Simulation summary

| compound | case | method | remark | segregation energy at the most stable site, relative to the most stable site in bulk Ru (negative = bound) [eV] |
|---|---|---|---|---|
| Sn-decorated (21-31) twin boundary of hcp-Ru | 1.07 at/nm² of solute | RPBE | the same calculation in r2SCAN missed its lab check | -1.13 |